PdNdKO3 in C2/m, #12 by r²SCAN → frequency ω of the strongest infrared-active mode 647 cm⁻¹, absolute infrared intensity of the most intense band 1104 km/mol, infrared intensity sum 3822 km/mol, highest polar longitudinal optical phonon frequency 725 cm⁻¹
Ba3Si2P4 in C2/c, #15, mobile electrons by HSE06 + SOC → maximum S²σ/τ at room temperature for abs(S) ≥ 100 μV/K 4.5 ×10¹⁰ W/(m K² s)
Cu2CdGeTe2S2 in C2, electrons by r2SCAN + SOC (remark: The undoped crystal's own electrons and holes change the coefficient by 10 μV/K or more up to 10¹⁸ per cm³ at 600 K and up to 10¹⁹ at 900 K, and the second set's often at heavier doping and lower temperature too. Those values hang on the gap, and on giving electrons and holes the same relaxation time. r2SCAN usually makes a gap too narrow. HSE06 gives these bands a gap of 0.97 eV) → maximum S²σ/τ at room temperature for abs(S) ≥ 100 μV/K 1.1 ×10¹⁰ W/(m K² s), maximum S²σ/τ at 600 K for abs(S) ≥ 100 μV/K 13 ×10¹⁰ W/(m K² s)
ScCuS2 in P3m1, #156, at 600 K by r²SCAN → lattice thermal conductivity along the a axis within a single 100 nm grain 1.7 W/(m·K), intragranular κ_lat along the b axis (grain size 100 nm) 1.7 W/(m·K), grain-interior phonon thermal conductivity parallel to c at 100 nm grain size 1.1 W/(m·K)
AlCuGeS4 in I-4, #82 by r²SCAN → powder SHG coefficient 21.8 pm/V, max. d_SHG (all polarizations parallel) 29.7 pm/V, Miller's delta 0.162 pm/V
Mo2InCuO8 in C2/c, #15 by r²SCAN (remark: without LO-TO splitting) → highest phonon wavenumber at q = 0 (without LO–TO splitting) 837 cm⁻¹
boehmite (AlO2H) in Cmc21, #36 by r2SCAN+rVV10 and r2SCAN → largest thickness-shear coupling k² 13.4 %, maximum clamped-film piezoelectric constant e31,f 0.82 C/m2, maximum piezoelectric energy-harvesting figure of merit (FOM) 9.7 GPa
VRhO4 in I41md, #109 by r²SCAN (remark: has imaginary modes) → high-frequency dielectric constant 15.6, RI 3.95, double refraction 0.241, sub-bandgap reflectance 0.355, electronic contribution to the polarizability 12.0 Å³ per formula unit, highest polar longitudinal optical phonon frequency 811 cm⁻¹
LaWBO6 in P21, electrons by r2SCAN + SOC → S (600 K, doping 1e+18 cm⁻³) -760 uV/K, S (600 K, doping 1e+19 cm⁻³) -561 uV/K, S (600 K, doping 1e+20 cm⁻³) -363 uV/K, S (600 K, doping 1e+21 cm⁻³) -165 uV/K
ZnInAlSe4 in I-4, at 300 K by r2SCAN+rVV10 → a-axis lattice thermal conductivity 6.1 W/(m·K), b-axis lattice thermal conductivity 6.1 W/(m·K), lattice thermal conductivity along the c axis 7.4 W/(m·K)
Cs3FeBr5 in I4/mcm by r2SCAN+U+rVV10 and HSE06 → ε(0) 6.1
PrRb2Cl5 in Pnma, #62 by HSE → high-frequency dielectric constant 2.78, RI 1.67, double refraction 0.030, sub-bandgap reflectance 0.062, electronic contribution to the polarizability 20.8 Å³ per formula unit
antipolar orthorhombic ZrO2, at 300 K by r²SCAN → a-axis lattice thermal conductivity 9.7 W/(m·K), b-axis lattice thermal conductivity 9.1 W/(m·K), lattice thermal conductivity along the c axis 7.5 W/(m·K); vs experiment: ZrO2 (cubic, Fm-3m): thermal conductivity 2 W/(m K) (ceramic); ZrO2 (phase not stated): thermal conductivity 0.0195 W/(cm K) (ceramic, 298 K)
RuLiCs2Cl6 in P-3m1, #164, at 300 K by r2SCAN+rVV10 → lattice thermal conductivity along the a axis within a single 100 nm grain 0.69 W/(m·K), intragranular κ_lat along the b axis (grain size 100 nm) 0.69 W/(m·K), grain-interior phonon thermal conductivity parallel to c at 100 nm grain size 1.1 W/(m·K)
Ta3O7F in Cmmm, #65 by r²SCAN (remark: has imaginary modes) → high-frequency dielectric constant 5.09, RI 2.26, double refraction 0.411, sub-bandgap reflectance 0.149, electronic contribution to the polarizability 18.3 Å³ per formula unit, highest polar longitudinal optical phonon frequency 963 cm⁻¹
γ-Y2Si2O7 in P21/c, #14 by r²SCAN → peak center of the strongest Raman line 405 cm⁻¹, % of total integrated Raman intensity in the dominant peak 15, scattering efficiency per unit path length and solid angle of the strongest Raman peak 17 ×10⁻⁹ per cm per sr, Raman efficiency summed over all modes 110 ×10⁻⁹ per cm per sr, isotropic average of the electronic dielectric tensor 3.09
BeMgTe2 in I-42d, #122 by r²SCAN → ordinary refractive index 2.447, refractive index nc (E ∥ c) 2.431
WMnMg2O6 in R3, #146, at 600 K by r2SCAN+U → 100 × F_cubic/F_harmonic at classical thermal displacements 23, 4ph percentage of the scattering rate of heat-carrying modes 10, percentage contribution of tunneling to thermal conductivity 19
WMg3N3 in Cmcm, #63, positive charge carriers (holes) by r2SCAN + SOC (remark: The undoped crystal's own electrons and holes change the coefficient by 10 μV/K or more up to 10²⁰ per cm³ at 300 K, up to 10²⁰ at 600 K and up to 10²¹ at 900 K, and the second set's often at heavier doping and lower temperature too. Those values, of which some even have their sign reversed, hang on the overlap, and on giving electrons and holes the same relaxation time. r2SCAN can close a real gap) → maximum power factor per unit relaxation time (PF/τ) at room temperature 0.43 ×10¹⁰ W/(m K² s), maximum power factor per unit relaxation time (PF/τ) at 600 K 0.022 ×10¹⁰ W/(m K² s)
PtIn6Ga2O8 in Fm-3m, holes by HSE06 + SOC → S (300 K, doping 1e+18 cm⁻³) 768 uV/K, S (300 K, doping 1e+19 cm⁻³) 570 uV/K, S (300 K, doping 1e+20 cm⁻³) 372 uV/K, S (300 K, doping 1e+21 cm⁻³) 179 uV/K
InPd2Y2 in P4/mbm, #127 by r²SCAN → ω_max 179 cm⁻¹, mean phonon frequency 108 cm⁻¹, TD derived from the average phonon frequency 207 K, largest phonon DOS gap 0 cm⁻¹, phonon zero-point energy EZP 20.1 meV per atom, specific heat cv at 298 K 0.241 J g⁻¹ K⁻¹
alpha-YSF in P4/nmm, at 600 K by r²SCAN → lattice thermal conductivity 2.7 W/(m·K), kL (no isotope scattering) 2.7 W/(m·K), lattice thermal conductivity at a crystallite size of 100 nm 2.4 W/(m·K), phononic thermal diffusivity 1.1 mm²/s, volumetric specific heat at constant volume 2.48 MJ/(m³ K), heat-capacity-weighted anharmonic phonon linewidth as a percentage of frequency 4.6
Pb2O3 in P21/c, #14 by r²SCAN → Pb RMS displacement per axis at 298 K 0.090 Å, O RMS displacement per axis at 298 K 0.106 Å
Cd2OS in I-42d, #122 by r²SCAN (remark: without LO-TO splitting) → highest phonon wavenumber at q = 0 (without LO–TO splitting) 436 cm⁻¹